DFT results

We ran transition-state theory on r2SCAN+rVV10 (no better than guessing on published processes) on the initial uptake of tricarbonyl(2,3-dimethylbutadiene)ruthenium after the inhibitor acetic acid (100 Pa; a layer with a one-molecule gap in each cell wherever it stays) on clean Ru(0001) vs. a-Si3N4 bearing 4.3 NH2/nm² and 4.3 NH/nm² (precursor at 10 Pa) (remark: this method missed its lab check on sticking probabilities; first steps on ideal surfaces, not a film's selectivity; one patch of a glass that a learned potential made; the slab has a lower form; this approach missed its lab check on selectivity; uptake on Ru(0001) is rough; uptake on Si3N4 is rough) and found that its log10 of the ratio of the uptake rate on Ru(0001) to that on Si3N4 at 350 °C is -4.8.